Simulation summary

Formula & Case & Method & Remark & min E$_{seg}$ vs. substitutional solute in bulk Ir (E$_{seg}$ < 0: segregation favored) [eV] \\
\hline
Mn segregated at the Σ9 (221)[1$\bar{1}$0] symmetric tilt grain boundary in fcc Ir & solute coverage of one atom per 0.89 nm² & DFT-r2SCAN & this method missed its lab check & -0.15 \\